DD-r²SCANH predicts that the neutral S vacancy (next to 3 Sn) in HfSn<sub>3</sub>S<sub>6</sub>Se<sub>2</sub> (C2/m) (24-site supercell) has a calculated maximum gap around the Fermi energy of 0.601 eV and a calculated E<sub>gap</sub> (HOMO-LUMO) of 0.601 eV. HSE03 gives substitutional Hg on the Ga site in Ti<sub>2</sub>GaN MAX phase (substitution level 1/8) an electronic density of states near the Fermi level (within about 0.4 eV) of 0.349 states/eV per atom.